Simulation summary

crystal & space group & method & bulk modulus B [GPa] \\
\hline
ordered Hf$_{0.25}$Zr$_{0.75}$N & C2/m & SevenNet-0 (machine-learned potential) & 265 \\